| Formula | System | Functional | Remark | E − E_Pca2_1 [meV per formula unit] |
|---|---|---|---|---|
| tetragonal P42/nmc ZrO2 with Y and Ta substituting 6.25% and 6.25% of the cations, respectively | relaxed lattice parameters and positions (zero stress), one Zr28Y2Ta2O64 SQS, no configurational averaging | r²SCAN | the same calculation in r2SCAN+rVV10 missed its lab check | 19.5 |
| m-HfO2 (space group P21/c) with substitutional Y at 6.25% and Ce at 3.12% of cation sites plus charge-compensating vacancies at 1.56% of O sites | relaxed lattice parameters and positions (zero stress), one Hf29Y2CeO63 SQS, no configurational averaging | r2SCAN+rVV10 | not checked against measurements | -24.0 |
| tetragonal P42/nmc Hf0.5Zr0.5O2 with Sc and Ta substituting 12.5% and 12.5% of the cations, respectively | relaxed lattice parameters and positions (zero stress), one Hf12Zr12Sc4Ta4O64 SQS, no configurational averaging | r²SCAN | the same calculation in r2SCAN+rVV10 missed its lab check; the tetragonal cell has distorted in this method | 45.6 |
| aluminum-doped tetragonal Hf0.5Zr0.5O2 (space group P42/nmc) with Al on 12.5% of its cation sites and compensating vacancies on 3.12% of its O sites | relaxed lattice parameters and positions (zero stress), one Hf14Zr14Al4O62 SQS, no configurational averaging | PBEsol | the same calculation in r2SCAN+rVV10 missed its lab check; the polar phase is strongly distorted; a more distorted form of the stress-free polar phase is lower; the tetragonal cell is distorted, and is tetragonal only on average | -54.0 |
| non-polar orthorhombic (Pbcn) HfO2 with Ta on 12.5% of the cation sites and N on 6.25% of the anion sites | stress-free, one quasi-random Hf28Ta4O60N4 cell | PBEsol | not checked against measurements | 56.0 |
| monoclinic (P21/c) HfO2 with Zr on 75% of the cation sites, with the dopants filling adjacent cation planes in turn, normal to the polar phase's b axis | stress-free, Zr24Hf8O64 cell | PBEsol | not checked against measurements | -54.4 |
| Mo-doped antipolar o-HfO2 (Pbca) with 12.5% Mo and 6.25% compensating vacancies, both as fractions of the cation sites | relaxed lattice parameters and positions (zero stress), one Hf26Mo4O64 SQS, no configurational averaging | HSE06 on r2SCAN+rVV10 geometries | not checked against measurements | 30.7 |
| m-Hf0.5Zr0.5O2 (space group P21/c) with substitutional Y at 3.12% and Sc at 3.12% of cation sites plus charge-compensating vacancies at 1.56% of O sites | relaxed lattice parameters and positions (zero stress), one Hf15Zr15YScO63 SQS, no configurational averaging | r2SCAN+rVV10 | not checked against measurements | -33.9 |
| monoclinic (P21/c) ZrO2 with Sc on 6.25% of cation sites and F on 3.12% of anion sites | relaxed lattice parameters and positions (zero stress), one Zr30Sc2O62F2 SQS, no configurational averaging | r²SCAN | not checked against measurements | -48.5 |
| La,Nb co-doped antipolar orthorhombic Pbca Hf0.5Zr0.5O2 with 12.5% La and 12.5% Nb on the cation sites | relaxed lattice parameters and positions (zero stress), one Hf12Zr12La4Nb4O64 SQS, no configurational averaging | LDA | not checked against measurements | -5.4 |
| monoclinic (P21/c) HfO2 with Nb on 3.12% of cation sites and N on 1.56% of anion sites | relaxed lattice parameters and positions (zero stress), one Hf31NbO63N SQS, no configurational averaging | r²SCAN | not checked against measurements | -65.3 |
| m-ZrO2 (space group P21/c) with substitutional La at 3.12% and Gd at 3.12% of cation sites plus charge-compensating vacancies at 1.56% of O sites | relaxed lattice parameters and positions (zero stress), one Zr30LaGdO63 SQS, no configurational averaging | PBEsol | not checked against measurements | -33.0 |
| P42/nmc-phase ZrO2 with 3.12% Ge cation substitution and uncompensated vacancies on 3.12% of the O sites | relaxed lattice parameters and positions (zero stress), one Zr31GeO62 SQS, no configurational averaging | PBEsol | the same calculation in r2SCAN+rVV10 missed its lab check | 4.7 |
| monoclinic (P21/c) HfO2 with Gd on 6.25% of the cation sites, Ce on 3.12% of the cation sites and compensating vacancies on 1.56% of the O sites | stress-free, one quasi-random Hf29Gd2CeO63 cell | PBEsol | not checked against measurements | -35.7 |
| tetragonal (P42/nmc) ZrO2 with Al on 3.12% of the cation sites and F on 1.56% of the anion sites | stress-free, one quasi-random Zr31AlO63F cell | r²SCAN | the same calculation in r2SCAN+rVV10 missed its lab check | 20.0 |
| Co:Hf0.5Zr0.5O2 in the non-polar Pbcn phase, with Co on 3.12% of cation sites and compensating V_O on 1.56% of O sites | relaxed lattice parameters and positions (zero stress), one Zr16Hf15CoO63 SQS, no configurational averaging | r²SCAN | not checked against measurements | 79.2 |
| lutetium-doped tetragonal Hf0.5Zr0.5O2 (space group P42/nmc) with Lu on 12.5% of its cation sites and compensating vacancies on 3.12% of its O sites | relaxed lattice parameters and positions (zero stress), one Hf14Zr14Lu4O62 SQS, no configurational averaging | LDA | the same calculation in r2SCAN+rVV10 missed its lab check | -24.4 |
| Y,Nb co-doped antipolar orthorhombic Pbca ZrO2 with 12.5% Y and 12.5% Nb on the cation sites | relaxed lattice parameters and positions (zero stress), one Zr24Y4Nb4O64 SQS, no configurational averaging | LDA | not checked against measurements | -11.1 |
| monoclinic (P21/c) HfO2 with Sr on 6.25% of the cation sites and compensating vacancies on 3.12% of the O sites | stress-free, one quasi-random Hf30Sr2O62 cell | HSE06 on r2SCAN+rVV10 geometries | not checked against measurements | -34.9 |
| antipolar Pbca Hf0.5Zr0.5O2 co-doped with 6.25% Nb on the cation sublattice and 3.12% N on the anion sublattice | relaxed lattice parameters and positions (zero stress), one Hf15Zr15Nb2O62N2 SQS, no configurational averaging | r2SCAN+rVV10 | not checked against measurements | -14.8 |
| non-polar orthorhombic (Pbcn) HfO2 with Al on 3.12% of the cation sites and Ta on 3.12% of the cation sites | stress-free, one quasi-random Hf30AlTaO64 cell | PBEsol | not checked against measurements | 39.7 |
| antipolar Pbca Hf0.5Zr0.5O2 co-doped with 3.12% Ta on the cation sublattice and 1.56% N on the anion sublattice | relaxed lattice parameters and positions (zero stress), one Zr16Hf15TaO63N SQS, no configurational averaging | HSE06 on r2SCAN+rVV10 geometries | not checked against measurements | -8.8 |
| tetragonal P42/nmc Hf0.5Zr0.5O2 with La and Ta substituting 6.25% and 6.25% of the cations, respectively | relaxed lattice parameters and positions (zero stress), one Hf14Zr14La2Ta2O64 SQS, no configurational averaging | PBEsol | the same calculation in r2SCAN+rVV10 missed its lab check | 23.9 |
| Sc-doped monoclinic Hf0.5Zr0.5O2 (P21/c) with Sc on 6.25% of cation sites and charge-compensating vacancies on 1.56% of O sites | relaxed lattice parameters and positions (zero stress), one Hf15Zr15Sc2O63 SQS, no configurational averaging | r2SCAN+rVV10 | not checked against measurements | -39.1 |